First-principles data

Formula & Symmetry & Case & Theory & Result \\
\hline
HgZn2Te3 & Cc & Te on Hg's site & DD-RSH-CAM & (+2/+1) CTL above the VBM 0.18 eV; (+2/+1) CTL below the CBM 1.60 eV; (+1/0) CTL above the VBM 0.50 eV; donor ionization energy (+1/0) 1.29 eV; acceptor ionization energy (0/−1) 1.34 eV; (0/−1) CTL below the CBM 0.45 eV \\
CsNaTe & P4/nmm & I-on-Te substitution & DD-RSH-CAM & (+1/0) CTL above the VBM 3.76 eV; donor ionization energy (+1/0) 0.06 eV \\
ZnSiAsP & I212121 & C on P's site & HSE06 & acceptor ionization energy (0/−1) 0.04 eV; (0/−1) CTL below the CBM 1.78 eV \\
SrTiSiO5 & C2/c & Si vacancy & r2SCAN with HSE06 band edges & (+1/−2) CTL above the VBM 2.02 eV; (+1/−2) CTL below the CBM 2.50 eV; (−2/−4) CTL above the VBM 2.07 eV; (−2/−4) CTL below the CBM 2.45 eV \\
Zn$_4$P$_6$N$_{12}$S & I$\bar{4}$3m & S self-interstitial & HSE06 & (+2/+1) CTL above the VBM 0.09 eV; (+2/+1) CTL below the CBM 5.73 eV; (+1/0) CTL above the VBM 1.31 eV; donor ionization energy (+1/0) 4.51 eV; acceptor ionization energy (0/−1) 4.20 eV; (0/−1) CTL below the CBM 1.62 eV \\
CdIn4P4Se & R3m & P on Se's site & DD-RSH-CAM & acceptor ionization energy (0/−1) 0.06 eV; (0/−1) CTL below the CBM 1.28 eV \\
Hg3ZnS4 & P-43m & Al on Zn's site & r2SCAN+rVV10 with HSE06 band edges & (+1/0) CTL above the VBM 1.04 eV; donor ionization energy (+1/0) 0.00 eV \\
Zn$_5$TeSe$_4$ & I$\bar{4}$m2 & F-on-Te substitution & DD-RSH-CAM & (+1/−1) CTL above the VBM 1.81 eV; (+1/−1) CTL below the CBM 0.80 eV \\